Calculated properties

Within r2SCAN, Ti5TaOs4 (P4/mmm) is found to have a density of states at the Fermi level of 0.45 per eV per atom.
tetragonal RhRuMn₂ (P4/mmm, #123) was studied in r2SCAN, where its density of states at the Fermi level equals 0.59 per eV per atom.
tetragonal Ga₂Cu₂PdNiHf₂ (P4̄m2, #115) was studied in r2SCAN, where its density of states at the Fermi level equals 0.33 per eV per atom.
trigonal Sn₂V₃NbC₂ (P3m1, #156) was studied in r2SCAN, where its density of states at the Fermi level equals 0.54 per eV per atom.
Within r2SCAN, orthorhombic Ti₂O (dititanium monoxide) (Pnnm, #58) is found to have a density of states at the Fermi level of 0.36 per eV per atom.
monoclinic PtRhLa₃ (P2₁/m, #11) was studied in r2SCAN, where its density of states at the Fermi level equals 0.76 per eV per atom.
Within r2SCAN, hexagonal Rh₆ScAs₄ (P6̄m2, #187) is found to have a density of states at the Fermi level of 0.50 per eV per atom.
Zn2Sb (C2/m) was studied in r2SCAN, where its density of states at the Fermi level equals 0.32 per eV per atom.
orthorhombic Pt₃Pd₂Ni₃ (Pmmm, #47) was studied in r2SCAN, where its density of states at the Fermi level equals 1.20 per eV per atom.
tetragonal AuMg₂BaGe (I4mm, #107) was studied in r2SCAN, where its density of states at the Fermi level equals 0.39 per eV per atom.
monoclinic Mn₃LiS₆ (C2/m, #12) was studied in r2SCAN, where its density of states at the Fermi level equals 0.037 per eV per atom.
hexagonal Al₂FeHf₆ (P6̄2m, #189) was studied in r2SCAN, where its density of states at the Fermi level equals 0.88 per eV per atom.